Simulation summary

| formula | space group | case | functional | remark | result |
|---|---|---|---|---|---|
| amorphous Al2O3 with 7.2 OH per nm² | - | C atom (in C16H41HfN4; bonded to 2 H, N and C; C-N 1.46 Å, C-C 1.53 Å; one of 7 alike) of reacted Hf(NEt2)4 (turned into C16H41HfN4 (with H from the slab, on O)), coverage 0.45 per nm² | r2SCAN ΔSCF on r2SCAN+rVV10 geometries | not checked against measurements; one small patch, and a learned potential made the glass; the surface is metastable, as it has a lower form; other products may be lower | core-level C 1s binding-energy shift (relative to C bonded to 2 H, N and C in gaseous Hf(NEt2)4, a mean over 8 such atoms) -0.32 eV; initial-state part of the C 1s shift (relative to C bonded to 2 H, N and C in gaseous Hf(NEt2)4, a mean over 8 such atoms) 0.30 eV; final-state (screening) part of the C 1s shift (relative to C bonded to 2 H, N and C in gaseous Hf(NEt2)4, a mean over 8 such atoms) -0.62 eV |
| H₃O⁺-assisted cleavage of the Si–N bond of SiH(OH)₂-NHSiH₃ (a Si3N4 model cluster) by H₃PO₄ in water | - | 3 further explicit waters, etchant at 1 mol/L, its parts already together, associative path | B3LYP-D4/C-PCM | this method missed its lab check; ωB97M-V's Si-N barriers are far below those from measured etch rates | free energy rise between the two structures that determine the ωB97M-V barrier (25 °C) 14.1 kJ/mol |
| ordered Hf₀.₅Zr₀.₅O₂ | No. 7 | N-La pair (NO–LaZr), polar orthorhombic phase, Hf and Zr in alternate (001) planes, charge +2, on the O site with 2 Hf at 2.04 to 2.13 Å and 1 Zr at 2.17 Å, atom: O with 1 N at 1.48 Å, 2 Hf at 2.11 to 2.78 Å and 1 Zr at 2.35 Å, 1.5 Å from the defect | HSE06 ΔSCF on r2SCAN geometries | such values missed their lab check | O 1s binding energy shift with respect to the corresponding site in the pristine bulk 2.74 eV; ΔEB(O 1s) relative to the perfect-crystal O site average 2.50 eV |
| m-hafnium(IV) oxide | - | Ti-Mg pair (TiHf–MgHf), in its lowest form at each charge | DFT (r2SCAN) | the pair may not be bound; the supercell may bias an open shell's anisotropy; not checked against measurements | P_min (q = -3, EF at VBM), lowest principal value of the elastic dipole tensor Pij (P > 0 for expansion) -5.6 eV; middle principal elastic dipole moment at charge -3, Fermi level at VBM (sign convention: positive expands the crystal) -0.2 eV; most positive principal value of the elastic dipole tensor for charge state -3, Fermi level pinned at the VBM (positive for an expansive defect) 10.2 eV |
| gas-phase reaction TiBr₄ + PH₃ → Ti(PH₂)Br₃ + HBr | - | - | transition-state theory with Eckart tunneling on PBE0-D3(BJ)//ωB97X-D3(BJ) | the same calculation in ωB97M-V missed its lab check on rates | log10(k∞/cm³ molecule⁻¹ s⁻¹) at 100 °C -31.1; log10(k∞/cm³ molecule⁻¹ s⁻¹) at 200 °C -27.2; log10(k∞/cm³ molecule⁻¹ s⁻¹) at 300 °C -24.6; log10(k∞/cm³ molecule⁻¹ s⁻¹) at 400 °C -22.7 |
| a-Ga-Zn-O (cation ratio Ga:Zn = 5:1) | - | O atom (bonded to 3 Ga; 3.23 Å from the defect) at an O vacancy with one H 3.9 Å away (charge +1; as H on metal; the missing O was bonded to 3 Ga; the metals nearest to the vacant site are Ga at 1.8 Å, Ga at 2.1 Å, Ga at 2.4 Å, Ga at 2.9 Å and Ga at 3.2 Å) | DFT (r2SCAN) | not checked against measurements; a learned potential made the glass; without the cell's charged background, about 0.2 eV higher per unit of positive charge; with the core hole its sign may differ | initial-state oxygen 1s core-electron binding energy minus its mean value in the film without defects -0.18 eV; initial-state contribution to the O 1s binding energy shift, referenced to the same atom with no defect present -0.24 eV |
| hydroxylated hexagonal La2O3(0001), with 10.0 OH per nm² | - | etch step HBr(g) → Br (on 2 La) + H (on 1 OH) (HBr splitting its H-Br bond, starting over La and O), 1.20 nm² cell | RPBE//r2SCAN+rVV10 | not checked against measurements; the surface has many forms, and lower ones may exist; the surface is metastable, as it has a lower form | energy of reaction (infinitely separated reactants to product) -1.01 eV |
| 4H-carborundum | - | Re substituting for Si (ReSi), 4H polytype, charge +1, spin 1, on the quasi-cubic site of Si, about C3v symmetry, nucleus: C with 4 Si at 1.87 to 1.89 Å, 4.38 Å from the atom with the most spin, mean of 6 alike | hybrid DFT (HSE06) | - | isotropic ¹³C hyperfine coupling constant 1.29 MHz; dipolar part of the ¹³C hyperfine interaction, (A∥ − A_iso)/2 0.37 MHz; spin-up minus spin-down electron count in the atom's Voronoi cell 0.004 electrons; site-projected net spin of p character (PAW sphere) 0.002 electrons |
| monoclinic gallium sesquioxide | - | Ge-Fe pair (GeGa–FeGa), charge +1, spin 5/2, on the Ga site with 4 O at a mean 1.84 Å and the Ga site with 6 O at a mean 2.00 Å, about C1 symmetry | r2SCAN on HSE06 geometries | - | total iron spin population 4.20 electrons; total gallium spin population 0.04 electrons; total germanium spin population 0.00 electrons; total oxygen spin population 0.76 electrons |
| amorphous HfO2 on amorphous In2O3 | - | O atom (bonded to 4 In at 2.16 to 2.27 Å; 2.8 Å from the defect's centre; 4.8 Å into the amorphous In2O3 from the interface) at an O vacancy with added 2 F (charge 0; 5.5 Å into the amorphous In2O3 from the interface) in a stack | HSE06 ΔSCF | atoms' shifts narrowly missed their lab check; one small model of the interface; includes a wider rearrangement of the stack | oxygen 1s binding energy minus its average over the interior of the amorphous In₂O₃ lacking the defect 0.62 eV |
| Si(111)(2×2) surface reconstructed with adatoms and rest atoms, no adsorbates | - | etch step CF3I(g) → CF3 (on 1 Si) + I (on 1 Si) (CF3I breaking its C-I bond), 1.54 nm² cell | rev-vdW-DF2//r2SCAN+rVV10 | not checked against measurements | Ea from the adsorbed state 0.28 eV; transition-state energy relative to the separated reactants -0.28 eV; reverse reaction barrier 2.62 eV |
| amorphous In-Ga-Zn-O (In:Ga:Zn = 3:2:1) | - | In atom (bonded to 6 O; 2.97 Å from the defect) at interstitial H (charge -1; as H on metal; nearest metals In at 1.8 Å, In at 1.9 Å, In at 2.7 Å, In at 3.0 Å and Zn at 3.2 Å) | HSE06 on r2SCAN geometries | such values missed their lab check, which had only other elements; a learned potential made the glass; usually not the lowest form at this charge | ¹¹⁵In NMR quadrupolar coupling parameter C_Q 208 MHz |
| substitutional Na on the Ta site in amorphous Ta₄N | - | mean over sites | DFT (r2SCAN) | not checked against measurements; a learned potential made the glass; only 1 site gave a value; sites were chosen for an easy hop of the host's atom | defect-pair binding energy with a neighbouring V_Ta (positive: attractive, negative: repulsive) -0.13 eV; migration barrier into a neighboring Ta vacancy 0.17 eV; ΔEa vs Ta self-diffusion, vacancy hop (barrier difference − binding) -1.26 eV |
| amorphous In-Ga-Zn oxide (In:Ga:Zn = 2:3:1) | - | In atom (bonded to 6 O; 3.83 Å from the defect) at interstitial H (charge -1; as a hydroxyl; nearest metals Ga at 2.3 Å, Ga at 2.3 Å, Ga at 2.7 Å, In at 2.8 Å and In at 2.9 Å) | LAK on r2SCAN geometries | such values missed their lab check, which had only other elements; a learned potential made the glass; metals trap two of the electrons, and in HSE06 such forms are almost never as stable as charge +1 | ¹¹⁵In NMR quadrupolar coupling parameter C_Q -241 MHz |
| alpha-quartz SiO2 | P3221 | Mg on Si's site next to a vacancy of O, net spin 0 μB at charge 0 and 1 μB at charge -1, in a metastable form at charge -1 | HISS | one vibration describes it poorly; from an extrapolated curve; such values missed their lab check | Huang–Rhys factor S for relaxation in charge state -1 from the geometry of charge state 0 230 |
| antipolar orthorhombic Pbca Hf₀.₂₅Zr₀.₇₅O₂ with a magnesium cation fraction of 3.12% and a compensating oxygen-vacancy concentration of 1.56% of O sites | - | stress-free, one quasi-random Zr24Hf7MgO63 cell | HSE06 on r2SCAN+rVV10 geometries | not checked against measurements | highest occupied level relative to that of the polar Pca2_1 phase, aligned at the anions -0.11 eV; CBM relative to the polar Pca21 phase's CBM, anion-aligned -0.01 eV |
| tetragonal niobium trialuminide | No. 139 | D022 structure, in tension along [100], other stresses relaxed | DFT (r2SCAN) | past the first instability in r2SCAN | Nb-Al bond length (most elongated bond of this type) under a tensile strain of 15% 3.095 Å; Nb-Al bond length (most elongated bond of this type) under a tensile strain of 15.7% 3.108 Å; Nb-Al bond length (most elongated bond of this type) under a tensile strain of 16.2% 3.119 Å; Nb-Al bond length (most elongated bond of this type) under a tensile strain of 16.9% 3.131 Å; Nb-Al bond length (most elongated bond of this type) under a tensile strain of 17.5% 3.146 Å |
| bare Pt(111) | - | ordered monolayer of the carboxylic acid C13H23F3O2 (R-COOH → RCOO* + ½ H2, R = 12,12,12-trifluorododecyl) | rev-vdW-DF2 | not checked against measurements; a small difference, which magnifies errors | reaction energy ΔEr per molecule inserted into the monolayer (from 3.75 to 4.28 molecules/nm², negative if downhill) -1.0 eV; reaction energy ΔEr per molecule inserted into the monolayer (from 4.28 to 5.00 molecules/nm², negative if downhill) -0.8 eV |
| insertion reaction VOCl₃ + SiCl₂ → VO(SiCl₃)Cl₂ in the gas phase | - | - | transition-state theory with Eckart tunneling on PW6B95-D3(BJ)//ωB97X-D3(BJ) | the same calculation in ωB97M-V missed its lab check on rates; part of the path wasn't followed, so the barrier may be higher; overstated, as the saddle lies below the reactants; may be far slower at low pressure | log10(k∞/cm³ molecule⁻¹ s⁻¹) at 100 °C -14.0; log10(k∞/cm³ molecule⁻¹ s⁻¹) at 200 °C -14.2; log10(k∞/cm³ molecule⁻¹ s⁻¹) at 300 °C -14.2; log10(k∞/cm³ molecule⁻¹ s⁻¹) at 400 °C -14.3 |
| reaction [Pt(H₂O)₄]²⁺(aq) + I⁻(aq) ⇌ [PtI(H₂O)₃]⁺(aq) + H₂O | - | - | PBE0-D3(BJ)/SMD//B3LYP-D4 with no outer waters | the same calculation in ωB97M-V/SMD missed its lab check; the method's mean absolute error on like measurements is 10.0 log units | log K for binding at 25 °C 16.4 |
| Cu_Si at the (103)[010] symmetric tilt grain boundary in C11b WSi₂ | - | one solute atom per 1.00 nm² | RPBE | not checked against measurements | E_seg at the most stable segregation site, relative to a substitutional site in bulk WSi₂ (negative if bound) -0.72 eV |
| the reaction N2H4* → NH2NH* + H* on Mo(321) precovered with 1.8 acac per nm² | - | 1.67 nm² cell, acac: acetylacetonate | RPBE//rev-vdW-DF2 | the layer has a lower arrangement that the search missed; the clean surface's cell may differ in width | transition-state destabilization relative to the clean surface, both energies referenced to the gas (positive = less stable) 0.12 eV |
| elementary step Rh(acac)3* → Rh(CH₃C(O)CHC(CH₂)O)(acac)2* + H* on Rh(211) with 5.6 NH nm⁻² preadsorbed | - | 1.78 nm² cell, acac: acetylacetonate | optB88-vdW//rev-vdW-DF2 | the same calculation in rev-vdW-DF2 missed its lab check on clean surfaces' barriers; any barrier to entering the layer is left out | TS energy vs. gas-phase reactant -0.95 eV |
| aluminium trifluoride | - | Al recoil, α-AlF3 structure, bonded to 6 F, 176-atom cell at 0 K, kicked along [-0.73 1 -0.27 0.68], 43° from pointing at a bonded neighbour, on a line that passes 0.8 Å from the F atom 3.6 Å ahead, one trajectory after a recoil of 29.7 eV | r2SCAN molecular dynamics | - | potential energy increase ΔU with respect to the ideal lattice after 3.86 fs 3.98 eV; potential energy increase ΔU with respect to the ideal lattice after 5.43 fs 7.03 eV; potential energy increase ΔU with respect to the ideal lattice after 7.07 fs 9.19 eV; potential energy increase ΔU with respect to the ideal lattice after 10.74 fs 9.41 eV; potential energy increase ΔU with respect to the ideal lattice after 16.18 fs 12.09 eV; potential energy increase ΔU with respect to the ideal lattice after 23.73 fs 17.02 eV |